{"formula": "Mg2ZrTiO6", "sg": "R3, rhombohedral", "xc": "DFT-LDA", "remark": "doubtful", "electron band mass [m₀]": 2.21}
{"formula": "monoclinic HfO2", "sg": "P21/c", "case": "+1.5% biaxial strain in the (001) plane", "xc": "DFT (PBEsol)", "electron band mass [m₀]": 1.32}
{"formula": "SrMgOS", "sg": "R3m", "case": "at 16 GPa", "xc": "DFT (PBEsol)", "electron band mass [m₀]": 0.46}
{"formula": "MnBiSbTe4", "case": "two-dimensional crystal, isotropic in-plane strain of +2.4%", "xc": "DFT (PBE)", "electron band mass [m₀]": 0.10}